First-principles data

Calculations on Zr_Hf at the 180° domain wall on (010) in polar orthorhombic Hf0.5Zr0.5O2 (space group Pca2_1) (Pbca-type DW (tetragonal-mode reversal, no polar-layer shift), alternating (001) cation planes, charge state 0, defect site (0, 0, 0) of the nonpolar parent, 53 Å² of DW per defect, DW migration with O crossing the cation plane) with LDA on r2SCAN+rVV10 geometries (remark: not checked against measurements) yield a barrier for the wall to step through the defect (easier direction) of 0.764 eV, a barrier for the wall to step through the defect (harder direction) of 0.771 eV, a highest overall climb for the wall to pass the defect (easier direction) of 0.773 eV, a highest overall climb for the wall to pass the defect (harder direction) of 0.774 eV and a barrier for the same area of wall without the defect of 0.766 eV.

Calculations on wurtzite AlN with Ge replacing Al at the 180° domain wall on (21-30) (IDB* structure, kink-kink separation 2.5 cells, kink-mediated wall motion using the existing kinks, defect charge state q = +1, areal density 1/(82 Å²) on the wall) with r2SCAN+rVV10 (remark: not checked against measurements; uncorrected for its images' field, which can attract the wall) yield a barrier for the wall to step through the defect (easier direction) of 1.240 eV, a barrier for the wall to step through the defect (harder direction) of 1.242 eV, a highest overall climb for the wall to pass the defect (easier direction) of 1.326 eV and a highest overall climb for the wall to pass the defect (harder direction) of 1.331 eV.

Calculations on F_O at the 180° domain wall on (010) in polar orthorhombic Hf0.5Zr0.5O2 (space group Pca2_1) (tetragonal distortion in antiphase across a Pbca-like boundary, polar layers not offset, cation planes alternating along the c axis, net charge +1, defect at nonpolar parent coordinates (0.25, 0.75, 0.25), O site of coordination number 3, 53 Å² of boundary per defect, boundary motion with O traversing the cation plane) with r2SCAN+rVV10 (remark: not checked against measurements; uncorrected for its images' field, which can attract the wall) yield a barrier for the wall to step through the defect (easier direction) of 0.774 eV, a barrier for the wall to step through the defect (harder direction) of 0.845 eV, a highest overall climb for the wall to pass the defect (easier direction) of 0.848 eV and a highest overall climb for the wall to pass the defect (harder direction) of 0.852 eV.

Calculations on Nb_Ti at the 180° domain wall parallel to (100) in the tetragonal phase of PbTiO3 (a and b fixed to the SrTiO3 lattice, q = +1, defect site (0.5, 0.5, 0.5) in the paraelectric reference cell, 65 Å² of wall per defect, wall kept planar as it moves) with r2SCAN+rVV10 (remark: not checked against measurements; uncorrected for its images' field, which can attract the wall) yield a barrier for the wall to step through the defect (easier direction) of 0.308 eV, a barrier for the wall to step through the defect (harder direction) of 0.308 eV, a highest overall climb for the wall to pass the defect (easier direction) of 0.346 eV and a highest overall climb for the wall to pass the defect (harder direction) of 0.346 eV.

With r2SCAN+rVV10, we obtain for wurtzite AlN with Hf replacing Al at the 180° domain wall on (21-30) (-2% biaxial basal-plane strain, IDB* whose step shifts kinks spaced 2½ cells apart, defect in charge state +1, 81 Å² of boundary per defect) (remark: not checked against measurements; uncorrected for its images' field, which can attract the wall) a barrier for the wall to step through the defect (easier direction) of 0.967 eV, a barrier for the wall to step through the defect (harder direction) of 0.980 eV, a highest overall climb for the wall to pass the defect (easier direction) of 1.368 eV and a highest overall climb for the wall to pass the defect (harder direction) of 1.377 eV.

Calculations on an Al_Hf + V_O complex at the (010)-plane 180° domain wall in Pca2₁ orthorhombic HfO2 (sign change of the tetragonal order parameter at a locally Pbca wall, polar sheets in register, charge +1 defect at (x, y, z) = (0, 0, 0) and (-0.25, -0.25, -0.25) of the nonpolar parent cell, 3-fold O site, one such defect every 53 Å² of wall, O crosses the metal plane during wall migration) with PBEsol on r2SCAN+rVV10 geometries (remark: not checked against measurements; the defect partly reverses its neighbours; the defect changes its form as the wall passes; a layer can be half reversed, so the wall's places are only nominal; uncorrected for its images' field, which can attract the wall) yield a barrier for the wall to step through the defect (easier direction) of 0.760 eV, a barrier for the wall to step through the defect (harder direction) of 0.831 eV, a highest overall climb for the wall to pass the defect (easier direction) of 1.038 eV and a highest overall climb for the wall to pass the defect (harder direction) of 1.213 eV.

With LDA on r2SCAN+rVV10 geometries, we obtain for O in place of N at the 180° domain wall on (10-10) in wurtzite GaN (the zigzag inversion boundary IDB*, charge +1, one defect per 99 Å² of wall, wall moving held flat) (remark: not checked against measurements; the path didn't fully converge; uncorrected for its images' field, which can attract the wall) a barrier for the wall to step through the defect (easier direction) of 3.133 eV, a barrier for the wall to step through the defect (harder direction) of 3.404 eV, a highest overall climb for the wall to pass the defect (easier direction) of 3.659 eV and a highest overall climb for the wall to pass the defect (harder direction) of 3.669 eV.

Calculations on wurtzite GaN with Sc replacing Ga at the 180° domain wall on (21-30) (IDB* structure, kink-kink separation 2.5 cells, kink-mediated wall motion using the existing kinks, defect charge state q = 0, areal density 1/(87 Å²) on the wall) with PBEsol on r2SCAN+rVV10 geometries (remark: not checked against measurements) yield a barrier for the wall to step through the defect (easier direction) of 0.902 eV, a barrier for the wall to step through the defect (harder direction) of 0.907 eV, a highest overall climb for the wall to pass the defect (easier direction) of 1.223 eV, a highest overall climb for the wall to pass the defect (harder direction) of 1.246 eV and a barrier for the same area of wall without the defect of 1.095 eV.

With r2SCAN on r2SCAN+rVV10 geometries, we obtain for Ta in place of Hf paired with N in place of O at the 180° domain wall on (010) in polar orthorhombic (Pca21) HfO2 (sign change of the tetragonal order parameter at a locally Pbca wall, polar sheets in register, charge 0 defect at (x, y, z) = (0, 0, 0) and (0.25, -0.25, 0.25) of the nonpolar parent cell, 3-fold O site, one such defect every 53 Å² of wall, O crosses the metal plane during wall migration) (remark: not checked against measurements) a barrier for the wall to step through the defect (easier direction) of 0.864 eV, a barrier for the wall to step through the defect (harder direction) of 0.972 eV, a highest overall climb for the wall to pass the defect (easier direction) of 0.945 eV, a highest overall climb for the wall to pass the defect (harder direction) of 0.973 eV and a barrier for the same area of wall without the defect of 0.856 eV.

Calculations on Ce_Hf at the 180° domain wall on (010) in polar orthorhombic HfO2 (space group Pca2_1) (no sign change of the tetragonal X_2⁻ mode, polar layers in register, net charge 0, defect at fractional position (0, 0, 0) of the nonpolar parent, wall area 53 Å² per defect, wall migration by the shift-inside path (O stays in its cation tetrahedron)) with LDA on r2SCAN+rVV10 geometries (remark: not checked against measurements; no true barrier, as the top lies below an end in this method) yield a barrier for the wall to step through the defect (easier direction) of -0.015 eV and a barrier for the wall to step through the defect (harder direction) of 0.310 eV.

With r2SCAN+rVV10, we obtain for V_Al–O_N at the 180° (10-10) DW in w-AlN (IDB* (zigzag) domain wall, total defect charge q = -2, defect at x, y, z = (0.333, 0.667, 0) and (0.333, 0.667, -0.5) in the non-polar parent phase cell, one per 93 Å² of wall area, no bowing or kinks during wall motion) (remark: not checked against measurements; the defect partly reverses its neighbours; uncorrected for its images' field, which can attract the wall) a barrier for the wall to step through the defect (easier direction) of 1.810 eV, a barrier for the wall to step through the defect (harder direction) of 2.269 eV, a highest overall climb for the wall to pass the defect (easier direction) of 3.440 eV and a highest overall climb for the wall to pass the defect (harder direction) of 4.305 eV.

With HSE06 on r2SCAN+rVV10 geometries, we obtain for the Sc_Li defect at the (11-20) 180° domain wall in R3c LiNbO3 (for the Y wall, with a charge-+2 defect at (0.25, 0.25, 0.25) in rhombohedral coordinates of the non-polar parent and a wall defect density of 1 per 82 Å²) (remark: not checked against measurements; uncorrected for its images' field, which can attract the wall) a barrier for the wall to step through the defect (easier direction) of 0.639 eV, a barrier for the wall to step through the defect (harder direction) of 0.693 eV, a highest overall climb for the wall to pass the defect (easier direction) of 0.758 eV and a highest overall climb for the wall to pass the defect (harder direction) of 0.760 eV.

With PBEsol on r2SCAN+rVV10 geometries, we obtain for Gd in place of Hf at the 180° domain wall on (010) in polar orthorhombic (Pca21) Hf0.5Zr0.5O2 (with the tetragonal pattern reversed and the polar layers in register, which is locally Pbca, cations ordered in planes that alternate along c, charge -1, defect at (0, 0, 0) of the non-polar parent's cell, one defect per 53 Å² of wall, wall moving with oxygen crossing the cation plane) (remark: not checked against measurements; uncorrected for its images' field, which can attract the wall) a barrier for the wall to step through the defect (easier direction) of 0.789 eV, a barrier for the wall to step through the defect (harder direction) of 0.841 eV, a highest overall climb for the wall to pass the defect (easier direction) of 0.799 eV and a highest overall climb for the wall to pass the defect (harder direction) of 0.847 eV.

Calculations on wurtzite GaN with As replacing N at the 180° domain wall on (21-30) (IDB* structure, kink-kink separation 2.5 cells, kink-mediated wall motion using the existing kinks, defect charge state q = 0, areal density 1/(87 Å²) on the wall) with PBEsol on r2SCAN+rVV10 geometries (remark: not checked against measurements) yield a barrier for the wall to step through the defect (easier direction) of 0.849 eV, a barrier for the wall to step through the defect (harder direction) of 0.859 eV, a highest overall climb for the wall to pass the defect (easier direction) of 1.218 eV, a highest overall climb for the wall to pass the defect (harder direction) of 1.252 eV and a barrier for the same area of wall without the defect of 1.095 eV.

Calculations on an O vacancy at the 180° domain boundary on the (010) plane in polar Pca2₁ ZrO2 (tetragonal order parameter of equal sign on both sides, polar layers in registry, charge q = 0, defect at (0.25, 0.75, 0.25) referred to the nonpolar parent cell, O site (CN 3), 54 Å² of wall per defect, wall moves by O shifting within its tetrahedral cation cage) with r2SCAN+rVV10 (remark: not checked against measurements) yield a barrier for the wall to step through the defect (easier direction) of 0.012 eV, a barrier for the wall to step through the defect (harder direction) of 0.131 eV, a highest overall climb for the wall to pass the defect (easier direction) of 0.276 eV, a highest overall climb for the wall to pass the defect (harder direction) of 0.276 eV and a barrier for the same area of wall without the defect of 0.096 eV.

Calculations on wurtzite AlN with Cr replacing Al at the 180° domain wall on (10-10) (zigzag inversion domain boundary (IDB*), charge state q = 0, one defect per 93 Å² of wall, planar wall motion) with LDA on r2SCAN+rVV10 geometries (remark: not checked against measurements; one structure has almost no gap) yield a barrier for the wall to step through the defect (easier direction) of 2.665 eV, a barrier for the wall to step through the defect (harder direction) of 2.930 eV, a highest overall climb for the wall to pass the defect (easier direction) of 3.247 eV and a highest overall climb for the wall to pass the defect (harder direction) of 3.255 eV.